[HSEsol] MnCuGa (P-6m2), (11-20) facet, 8.1 Å thick: magnetic moment per atom = 1.33 Bohr magnetons per atom
[DFT-HSE06] ScCrO4 (I41/amd): magnetic moment per atom = 0.17 Bohr magnetons per atom
[DFT-PBEsol] Mg2HfFeRh4 (P4/mmm): magnetic moment per atom = 0.54 Bohr magnetons per atom
[DFT (LDA)] PuIn (P4/mmm): magnetic moment per atom = 2.78 Bohr magnetons per atom
[DFT-r2SCAN] NaLiCuF6 (P312), (11-20) facet, 7.5 Å thick: magnetic moment per atom = 0.19 Bohr magnetons per atom
[r²SCAN+rVV10] MnFe2PdNi2 (P4/mmm): magnetic moment per atom = 1.94 Bohr magnetons per atom
[DFT-PBEsol] Heusler MnRh2Al: magnetic moment per atom = 1.02 Bohr magnetons per atom
[DFT (LDA)] PdNi2 (P-3m1): magnetic moment per atom = 0.52 Bohr magnetons per atom
[r²SCAN+SOC] L12 VPd3, (111) facet, 4.4 Å thick: magnetic moment per atom = 0.55 Bohr magnetons per atom
[DFT-PBEsol] FePd5Cu6 (Immm), (001) facet, 17.2 Å thick: magnetic moment per atom = 0.33 Bohr magnetons per atom
[DFT-HSE06] Rb2VCl4Br2 (I4/mmm), (101) facet, 11.5 Å thick: magnetic moment per atom = 0.11 Bohr magnetons per atom
[DFT-r2SCAN] FeRhCo2 (I-4m2), (100) surface, 3.6 Å film: magnetic moment per atom = 2.09 Bohr magnetons per atom
[DFT-r2SCAN] ZrCo2P2 (I4/mmm), (100) surface, 5.5 Å film: magnetic moment per atom = 0.13 Bohr magnetons per atom
[SOGGA] CoNiCuAl3 (P4mm): magnetic moment per atom = 0.06 Bohr magnetons per atom
[r²SCAN+rVV10] Sr2NiO3Cl (P4/nmm), (100) facet, 7.6 Å thick: magnetic moment per atom = 0.14 Bohr magnetons per atom
[DFT-PBEsol] MnFeAl4 (P4/mmm), (101) surface, 8.5 Å film (remark: doubtful): magnetic moment per atom = 0.20 Bohr magnetons per atom
[MS0] Ba3IrO6 (C2/m): magnetic moment per atom = 0.30 Bohr magnetons per atom
[DFT-PBEsol] Ba2TbSbO6 (Fm-3m), (110) facet, 8.9 Å thick: magnetic moment per atom = 0.60 Bohr magnetons per atom
[DFT-PBEsol] Mn2Co (I41/amd), (001) facet, 10.4 Å thick (remark: not the ground state; doubtful: the cells may be in different spin or electronic states, so their differences needn't come from the stated change): magnetic moment per atom = 0.65 Bohr magnetons per atom
[DFT-PBEsol] PaCl4 (protactinium tetrachloride) (I41/amd), (110) facet, 11.7 Å thick: magnetic moment per atom = 0.20 Bohr magnetons per atom
[DFT-HSE06] CoNi3Cu2, thin film exposing the (0001) face, ≈12 Å thick, Ni → Pd substitution at the outermost Ni sites (remark: doubtful: the run may have ended in a false, metastable or unconverged electronic or spin state): magnetic moment per atom = 0.56 Bohr magnetons per atom
[BEEF-vdW] VMnFeGa (F-43m), (110) surface, 8.0 Å film (remark: doubtful): magnetic moment per atom = 0.82 Bohr magnetons per atom
[DFT-PBEsol] BaCoTaO5 (C2/c), (010) facet, 9.5 Å thick: magnetic moment per atom = 0.50 Bohr magnetons per atom
[DFT-HSE06] VTlF2 (R-3m), (11-20) surface, 6.5 Å film: magnetic moment per atom = 0.75 Bohr magnetons per atom
[r²SCAN+rVV10] MoRhCo2 (P3m1), (11-20) facet, 5.3 Å thick: magnetic moment per atom = 1.00 Bohr magnetons per atom
[DFT-PBEsol] Fe3Ni2 (Pmna), (001) surface, 11.3 Å film: magnetic moment per atom = 1.83 Bohr magnetons per atom
[optB86b-vdW] CrZn8 (I4/mmm): magnetic moment per atom = 0.36 Bohr magnetons per atom
[DFT-PBEsol] TlCoCl3 (thallium cobalt trichloride) (P63/mmc), (10-10) facet, 17.6 Å thick: magnetic moment per atom = 0.60 Bohr magnetons per atom
[DFT-PBEsol] Co2Pt (C2/m), (100) facet, 7.7 Å thick: magnetic moment per atom = 1.39 Bohr magnetons per atom
[DFT-HSE06] MnPdTe4, thin film exposing the (010) face, ~8 Å thick ({11-20} of the parent hexagonal lattice), outermost Mn replaced by Ni: magnetic moment per atom = 0.29 Bohr magnetons per atom
[r²SCAN+D3(BJ)] CsTiTe2 (C2/c), (001) surface, 11.8 Å film: magnetic moment per atom = 0.25 Bohr magnetons per atom
[r²SCAN+rVV10] MnPt3O8 (R-3m), 2D slab, 1-layer (remark: not the ground state): magnetic moment per atom = 0.25 Bohr magnetons per atom